DFT results

[RPBE on r2SCAN geometries] ZrB₂ (zirconium diboride) [P6/mmm], Cd in solid solution, element-rich limits at μi = μi(pure element) or where a vacancy formation energy reaches zero, other compounds neglected (remark: the same calculation in r2SCAN missed its lab check; may not be converged with the cell's size; this route is in doubt): equilibrium activation energy of diffusion by Zr vacancies, from its most stable site (Zr-rich) = 10.54 eV, equilibrium activation energy of diffusion by Zr vacancies, from its most stable site (B-rich) = 6.96 eV